Computed values

* orthorhombic LaIr$_{2}$SnSb in Cmme, substitutional Ge on the Sn site (Ge$_{Sn}$), 1 in every 6 substituted: r2SCAN meta-GGA substitution energy -0.17 eV
* hexagonal PdTe, substitutional Cl on the Te site (Cl$_{Te}$), 1 in every 16 substituted: SCAN+rVV10 (remark: doubtful: it includes the strain energy of another functional's geometry) substitution energy 0.03 eV
* Mg5Pd2Cu in Pbam, Ca substituting for Mg (13-fold site), 1 in 20: PET-OMAD-S (machine-learned potential) substitution energy 0.40 eV
* Nb4AlC2P in P-6m2, Si substituting for Al, 1 in 4: HSE06 hybrid DFT substitution energy 0.13 eV
* cubic Nb$_{3}$In in Pm$\bar{3}$n, substitutional Ir on the In site (Ir$_{In}$), 1 in every 8 substituted: mBEEF (remark: doubtful: it includes the strain energy of another functional's geometry) substitution energy -1.67 eV
* monoclinic SrAsH in P2$_{1}$/m, substitutional Se on the As site (Se$_{As}$), 1 in every 16 substituted: vdW-DF-cx (remark: doubtful: it includes the strain energy of another functional's geometry) substitution energy -0.29 eV
* tetragonal YAgIn$_{5}$ in P4/mmm, substitutional Cd on the In site (Cd$_{In}$) (12-fold site), 1 in every 20 substituted: SCAN+rVV10 (remark: doubtful: it includes the strain energy of another functional's geometry) substitution energy -0.01 eV
* trigonal Ta$_{3}$Cr$_{8}$Ga in P3m1, substitutional Mo on the Cr site (Mo$_{Cr}$) (site 2 of 4), 1 in every 24 substituted: r2SCAN-L (remark: doubtful: it includes the strain energy of another functional's geometry) substitution energy 0.35 eV